Calculated properties

At the r²SCAN+rVV10 level, the reaction O-H* + B(NMe2)3 → O-B(NMe2)2* + HNMe2 (first ligand exchange) on SiO2(101) (α-cristobalite, 4.9 single silanols/nm²) (calculated in a cell of 1.63 square nanometers) (remark: charges from the smooth valence density) shows a Bader charge of the reacting O atom at the transition state of -1.53 e, a Bader charge of the reacting H atom at the transition state of 0.49 e, a Bader charge of the reacting B atom at the transition state of 2.23 e and a Bader charge of the reacting N atom at the transition state of -1.34 e.
At the one-shot HSE06 on r²SCAN+rVV10 orbitals and geometries level, a free-standing (101) film of 6 cation layers cut from anatase (I41/amd) TiO2 (2×1 cell, bare, doped with 2 Gd for Ti and 1 O vacancy per 39 Å² cell, dopants in the outermost cation layer) (remark: not checked against measurements; one-shot gaps come out too wide in this compound; the k-mesh can miss a band edge; 4f levels left out) shows an electron affinity (face near the dopants) of 2.89 eV, an electron affinity (far face) of 4.24 eV and a computed band gap (counting any surface states) of 4.2 eV.
According to collision-limit rate theory on r²SCAN-D4//ωB97X-D3(BJ), the gas-phase ligand exchange Hf(N(CH3)2)3Cp + Zn(C2H5)2 → Hf(N(CH3)2)2(C2H5)Cp + Zn(N(CH3)2)(C2H5) (remark: not checked against measurements; no saddle was found, and the real rate may be far lower; one step's saddle wasn't found in DFT) has a log10 of an upper bound on the rate constant in cm³ molecule⁻¹ s⁻¹ (100 °C, high-pressure limit) of -18.4, a log10 of an upper bound on the rate constant in cm³ molecule⁻¹ s⁻¹ (200 °C, high-pressure limit) of -16.4, a log10 of an upper bound on the rate constant in cm³ molecule⁻¹ s⁻¹ (300 °C, high-pressure limit) of -15.1 and a log10 of an upper bound on the rate constant in cm³ molecule⁻¹ s⁻¹ (400 °C, high-pressure limit) of -14.2.
At the transition-state theory with Eckart tunneling on CCSD(T)//ωB97X-D3(BJ) level, the gas-phase reaction of PtCl2(CO)2 with CH3C(O)OH to form Pt(CH3C(O)O)Cl(CO)2 by proton transfer and HCl elimination (remark: the same calculation in ωB97M-V missed its lab check on rates; its basis overbinds saddles with such heavy atoms, so the barrier is probably too low) shows a log10 of the rate constant in cm³ molecule⁻¹ s⁻¹ (100 °C, high-pressure limit) of -20.2, a log10 of the rate constant in cm³ molecule⁻¹ s⁻¹ (200 °C, high-pressure limit) of -19.1, a log10 of the rate constant in cm³ molecule⁻¹ s⁻¹ (300 °C, high-pressure limit) of -18.5 and a log10 of the rate constant in cm³ molecule⁻¹ s⁻¹ (400 °C, high-pressure limit) of -18.0.
According to HSE06-D3(BJ)//r²SCAN+rVV10, the etch step *GaCl + *N + HF(g) + H2O(g) → *GaCl-F + *N-H + H2O(g), where F is shared with Ga and Ga (HF splitting its H-F bond over GaCl and N, with H2O as the proton's relay) on GaN(0001) with three Cl for every four top Ga atoms (initial N site coordination: 4 Ga at 1.93/1.94/1.95/1.98 Å, A_cell = 1.05 nm²) (remark: not checked against measurements; a higher saddle may lie on the way; other bonds change too; the polar slab has an unscreened field; the saddle covers only a later part of the step) has an activation barrier (from the adsorbed state) of 1.90 eV, a transition-state energy (relative to the separated reactants) of 0.67 eV and an overall barrier (largest rise from any state to a later one, desorption included) of 1.95 eV.
According to r2SCAN, a complex of a C dopant on an Al site and a Cl dopant on an O site in sapphire (alumina) (charge state 0) (remark: such values missed their lab check) has an initial-state O 1s binding-energy shift from the perfect crystal (one atom 1.7 Å from the defect's centre) of 1.66 eV, an initial-state O 1s binding-energy shift from the perfect crystal (one atom 1.8 Å from the defect's centre) of 1.91 eV, an initial-state O 1s binding-energy shift from the perfect crystal (one atom 2.6 Å from the defect's centre, the lower in value of 2 sorts there) of -1.18 eV, an initial-state O 1s binding-energy shift from the perfect crystal (one atom 2.6 Å from the defect's centre, the higher in value of 2 sorts there) of -1.10 eV, an initial-state O 1s binding-energy shift from the perfect crystal (one atom 2.8 Å from the defect's centre) of 0.19 eV and an initial-state O 1s binding-energy shift from the perfect crystal (one atom 2.9 Å from the defect's centre, the lower in value of 2 sorts there) of -1.28 eV.
According to DD-r²SCAN, a complex of a N dopant on an O site and a Na dopant on a Mg site in B1 magnesium oxide (most stable geometry for each charge state) (remark: not checked against measurements) has a relaxation volume (charge 0) of 8.1 Å³.
At the rev-vdW-DF2 level, an ordered monolayer of the phosphonic acid C4H11O3P (R-PO(OH)2 → RPO3* + H2, R = butyl) on bare Ag(111) (3.47 molecules per nm², 1 per cell) (remark: this kind of calculation missed its lab check) shows a monolayer thickness (from the uncoated surface's top atom to the molecules', not counting H) of 6.9 Å.
According to r2SCAN, a Ru dopant on a Cd site in zinc-blende cadmium telluride (total spin moment of 3 μB in the +1 charge state and 4 μB in the 0 charge state, with a metastable structure in the +1 charge state) (remark: a lower electronic state was found) has a mass-weighted displacement ΔQ between the charge states (+1/0) of 5.50 amu^½ Å and a largest displacement of an atom between the charge states (+1/0) of 0.15 Å.
At the rev-vdW-DF2 with spin-orbit coupling level, a bilayer of WSiGeN4 (N-Si-N-W-N-Ge-N from the bottom) on WSiGeN4 (N-Ge-N-W-N-Si-N from the bottom) in AbBcBbA BaAcAaB stacking (stacking written from the bottom layer up, anion sites capitalized) (remark: not checked against measurements) shows a valence band maximum relative to the vacuum above (at Γ) of -5.689 eV, a share of the valence band maximum on layer 1 from the bottom of 50 %, a share of the valence band maximum on layer 2 from the bottom of 50 %, a conduction band minimum relative to the vacuum above (at K) of -4.086 eV, a share of the conduction band minimum on layer 1 from the bottom of 50 % and a share of the conduction band minimum on layer 2 from the bottom of 50 %.
At the HSE06 level, a complex of an O dopant on a N site and a B monovacancy in boron nitride in F-43m (charge +1, spin 3/2, about C3v symmetry, nucleus: B with 4 N at 1.56 to 1.57 Å, 3.81 Å from the atom with the most spin, mean of 3 alike) (remark: a state with opposed spins is lower; not HSE06's ground state) shows a quadrupole coupling eQVzz/h of ¹¹B of 0.12 MHz, a net spin on the atom (in its Voronoi cell) of 0.006 electrons, a net s spin on the atom (in its PAW sphere) of 0.001 electrons and a net p spin on the atom (in its PAW sphere) of 0.005 electrons.
At the BEEF-vdW on rescaled rev-vdW-DF2 geometries level, Cl migration toward the interior of CoSi at its Co/Si-terminated (100) facet (1.3 Cl atoms/nm² coverage, out of the favoured surface site into the favoured site 2.15 to 4.3 Å below the surface) (remark: not checked against measurements; a lower route may have been missed; the saddle leads to a state with a displaced host atom) shows an overall barrier (without zero-point energy) of 9.91 eV.